Calculated properties

compound & space group & system & functional & remark & result \\
\hline
D022 niobium trialuminide & I4/mmm, #139 & biaxially strained by -1% in the (110) plane & HISS & - & volume 15.3 Å³/atom \\
Hf2Ti2N & Cmmm, #65 & - & PBEsol+DMFT & - & calculated band gap 0.00 eV \\
C10H12N2 & P2_1/c, #14 & - & rVV10 & - & hole mass (harmonic mean over directions) 2.315 m_e \\
Ge2N2O & Cmc2_1, #36 & +1% axial strain in the [010] direction & PBEsol & - & hole mass (harmonic mean over directions) 1.420 m_e; energy relative to the unstrained cell 0.511 meV/atom; uniaxial stress, positive in tension 1.395 GPa \\
C4H20B4Br2N2O6 & P-1 & at 3 GPa & HSE06+D3(BJ) & doubtful & hole mass (harmonic mean over directions) 3.362 m_e \\
Ca5Ga4Sn & P4/mmm, #123 & - & r2SCAN & - & density of states within about 0.2 eV of the Fermi level 0.384 states/eV per atom \\
Ir2PtMn & Pmmm, #47 & - & MACE-MPA-0 (machine-learned potential) & - & energy of formation -0.08 eV/atom \\
lead carbonate & Pmmn, #59 & - & TASK & doubtful & hole mass (harmonic mean over directions) 2.980 m_e \\